Task: estimate the r2SCAN+rVV10 result for the potassium gold sulfide KAuS2 (No. 12) (gap: HSE06, wavelength: 450, thickness: 500).
Answer: theoretical Kane energy at the minimum direct band gap 0.04 eV

Task: estimate the r2SCAN meta-GGA result for Li2Si3O7 (lithium trisilicate) (No. 36).
Answer: optical dielectric constant 2.42

Task: estimate the HSE06 hybrid DFT result for Li2SiO3 (dilithium metasilicate) (No. 36).
Answer: theoretical band gap 7.17 eV

Task: estimate the G0W0 from r2SCAN result for Ba2ZrS4 (I4/mmm) (start: r²SCAN).
Answer: minimum direct G0W0 band gap (r2SCAN starting point) 2.03 eV and ΔE_g (direct minus fundamental, G0W0 from r²SCAN) 0.24 eV